Computed values

compound  space group  functional  theoretical E_g [eV]
SnY2Te4  C2/m, #12  vdW-DF3-opt1  0.46